Al4Sr (I4/mmm); DFT-r2SCAN; Drude plasma energy: 4.4 eV; rms Fermi velocity √⟨v_F²⟩: 0.83 ×10⁶ m/s; ω_log: 15 meV; Allen–Dynes root-mean-square phonon frequency ω_2: 22 meV; Eliashberg function moment 2∫ω α²F(ω) dω: 170 meV²; energy below which phonons contribute 50% of the EPC constant λ: 15 meV
SiS (Cmc21), at 300 K; r2SCAN+rVV10; intragranular κ_lat along the a axis (grain size 100 nm): 15 W/(m·K); lattice thermal conductivity along the b axis within a single 100 nm grain: 0.65 W/(m·K); c-axis κ_ph within one 100 nm crystallite: 13 W/(m·K)
InAl3P4 (P-43m); DFT-r2SCAN; max. EO coefficient r_ij: 1.39 pm/V; maximum electro-optic figure of merit n³r: 30.7 pm/V; max. EO figure of merit n³r/ε_r (ε_r parallel to the field): 3.00 pm/V; optical index n: 2.801
NaSr3TaO6 (R-3c); DFT-r2SCAN; frequency of the strongest IR mode: 300 cm-1; infrared intensity I_IR of the strongest IR-active phonon: 1888 km/mol; total intensity of the IR-active modes: 8757 km/mol; highest polar longitudinal optical phonon frequency: 644 cm-1